Calculated properties

1. TiRuGe [P-6m2]: TPSS DOS within ~0.2 eV of EF 0.929 states/eV per atom, average electron speed at the Fermi level 3.504 10⁵ m/s
2. Sc3As2S [P-3m1]: DFT (LDA) DOS within ~0.2 eV of EF 0.320 states/eV per atom
3. tetragonal AuMgZn₂ [I4/mmm, no. 139]: r2SCAN-L DOS within ~0.2 eV of EF 0.230 states/eV per atom, average electron speed at the Fermi level 10.19 10⁵ m/s, direction-averaged Drude plasma frequency 6.891 eV, ab-plane unscreened plasma frequency 7.418 eV, c-axis unscreened plasma energy 5.694 eV, bulk resistivity × MFP, directional mean 12.60 10⁻¹⁶ Ω m²
4. tetragonal PtRu₂ [I4/mmm, no. 139]: DFT (LDA) DOS within ~0.2 eV of EF 0.889 states/eV per atom, average electron speed at the Fermi level 5.363 10⁵ m/s
5. orthorhombic AsIn₃P₃Sb [Amm2, no. 38], in the unit cell of In₃GaP₃As: DFT-HSE06 DOS within ~0.2 eV of EF 0.254 states/eV per atom
6. orthorhombic AlRuTa [Cmcm, no. 63]: DFT-r2SCAN DOS within ~0.2 eV of EF 0.362 states/eV per atom, direction-averaged Drude plasma frequency 3.734 eV, bulk resistivity × MFP, directional mean 18.78 10⁻¹⁶ Ω m²
7. cubic CuRhSiZn [F-43m, no. 216]: DFT-PBEsol DOS within ~0.2 eV of EF 0.410 states/eV per atom, average electron speed at the Fermi level 7.390 10⁵ m/s, direction-averaged Drude plasma frequency 6.939 eV, bulk resistivity × MFP, directional mean 7.768 10⁻¹⁶ Ω m²
8. Zr3S3Se2Te [Cm], -0.75% biaxial strain in the (001) plane: rVV10 DOS within ~0.2 eV of EF 0.150 states/eV per atom, strain energy Es 1.145 meV/atom, mean in-plane normal stress in the tension-positive convention -0.848 GPa
9. tetragonal ordered Sn₀.₆Si₀.₄ [I4₁/amd, no. 141]: AM05 DOS within ~0.2 eV of EF 0.090 states/eV per atom
10. hexagonal HfTe₂ [P6₃mc, no. 186]: r2SCAN+rVV10 DOS within ~0.2 eV of EF 0.200 states/eV per atom
11. hexagonal AuCNb₂ [P6₃/mmc, no. 194]: DFT-r2SCAN DOS within ~0.2 eV of EF 0.514 states/eV per atom
12. TiIn [P4/mmm]: r2SCAN+SOC DOS within ~0.2 eV of EF 0.701 states/eV per atom, average electron speed at the Fermi level 4.095 10⁵ m/s, direction-averaged Drude plasma frequency 4.262 eV, ab-plane unscreened plasma frequency 4.599 eV, c-axis unscreened plasma energy 3.493 eV, bulk resistivity × MFP, directional mean 12.22 10⁻¹⁶ Ω m²